| Crystal | Space group | Theory | Remark | K/μ | Speed of longitudinal sound waves [km s⁻¹] | S-wave velocity VS [km s⁻¹] | Average acoustic velocity [km s⁻¹] | θD [K] | Glass limit of κ_lat [W/mK] |
|---|---|---|---|---|---|---|---|---|---|
| Sc4IrPt2 | R-3m | DFT (r2SCAN) | metallic, and in good metals electrons carry most of the heat | 2.19 | 4.64 | 2.47 | 2.76 | 307 | 0.74 |